DFT results

| Crystal | Space group | System | Functional | Remark | Result | measured |
|---|---|---|---|---|---|---|
| Cr8Sc7LaTe8O48 | #2 | - | r²SCAN+U | - | largest local moment 2.40 μB; μ_0M_s 0.00 T; magnetic energy difference ΔE = E_other − EFM (lowest-energy other order) -6 meV per magnetic atom | - |
| Pt11SiS24 | R-3 | - | rev-vdW-DF2 | - | enthalpy of formation -0.44 eV/atom | - |
| AlZnPSe | #31 | - | G₀W₀@r²SCAN | - | theoretical Eg^G₀W₀ 3.24 eV | - |
| HgAg2GeS4 | #7 | - | r²SCAN+rVV10 | - | ρ 5.63 g/cc; decomposition energy (negative if stable) -6 meV/atom; cohesive energy 3.22 eV/atom | HgAg2GeS4 (orthorhombic): density = 5.629 g/cm³ (X-ray density) |
| MgCu2SiS4 | #121 | - | hybrid DFT (HSE06) | - | theoretical band gap Eg 2.98 eV | MgCu2SiS4 (orthorhombic, Pmn21): band gap = 3.2 eV |
| Ga2CuAsTe2 | #119 | (0 0 1) surface | r²SCAN+rVV10 | - | surface formation energy 0.54 J m-2 | - |
| Sr2RuNbO6 | I4/m | (211) surface | DFT (r2SCAN) | - | surface formation energy 1.46 J m-2 | - |
| Pt24PbCa7O48 | #65 | - | DFT (r2SCAN) | - | enthalpy of formation -1.18 eV/atom | - |
| HfMnSr2O6 | #87 | - | DFT (r2SCAN) | - | volume per atom 12.2 A^3/atom | - |
| V6FeGa | Pm-3 | - | DFT (r2SCAN) | - | magnetic moment 0.09 μB per atom | - |
| Gd3FeO6 | Cmc21 | - | r²SCAN+U | the magnetic order is undecided | largest local moment 6.86 μB; μ_0M_s 0.75 T; magnetic energy difference ΔE = E_other − EFM (lowest-energy other order) -13 meV per magnetic atom | - |
| As2TeSe2 | #12 | - | DFT (r2SCAN) | - | r2SCAN high-frequency relative permittivity 14.20 | - |